DFT results

compound  space group  theory  remark  enthalpy of formation [eV/atom]
Ba2Pd4As3Sb  P-4m2  r2SCAN+SOC  -  -0.8
La2Zn5Ga3  P-4m2  LDA  doubtful: it includes the strain energy of another functional's geometry  -0.4